We ran DFT-PBE on Al1 Ga5 P6 in P31m and found that its density is 3.722 g/cm³, its mean distance to the nearest neighbour is 2.381 Å, its lattice constant a is 6.725 Å, its lattice constant c is 6.394 Å, its mean distance from Ga to its 4 nearest neighbours is 2.385 Å and its mean distance from Al to its 4 nearest neighbours is 2.381 Å.